Computed values

GGA-PBEsol run on FePd (space group Pm-3m) (remark: not the ground state) finished: mean atomic volume = 13.5 A^3/atom